Simulation summary

We ran r2SCAN ΔSCF on r2SCAN+rVV10 geometries on a surface Zn atom (bonded to 3 O, and to O of the adsorbate; 1.3 Å below the adsorbate-free surface's top heavy atom) beside the adsorbed product of the step O-SnMe3* + H2O → O-SnMe2(OH)* + CH4 (earlier: SnMe4 binds at O-H and loses Me as CH4) on hydroxylated wurtzite ZnO(0001) surface with 5.6 OH per nm² in bridge sites (coverage = 0.92/nm2) (remark: its lab check passed, but had no case like this; the slab has an unscreened polarization field; the slab's own field lowers the top's lines by roughly 0.2 eV against the substrate's; its calibration, in a metal, may not carry over; the product may have lower forms) and found that its core-level Zn 2p3/2 binding energy (from the vacuum level of the adsorbate-free surface, calibrated to one measured line) is 1024.16 eV.